Crystal, System, Functional, Remark, Minimum Br–Ni bond distance to the substrate [angstrom], d_max(Br–Ni) to the surface [angstrom], r(Br_ads–Al_surf) [angstrom], Δz above the uppermost heavy atom of the adsorbate-free surface [angstrom]
NiAl(110) (clean surface), "Br atom (bonded to 2 Ni and Al of the surface) of reacted SiBr4 (split into Br3Si (on Al and Ni) and Br (on Al and Ni)), coverage 1.08 per nm²", r2SCAN+rVV10, other products may be lower, 2.52, 2.55, 2.53, 1.9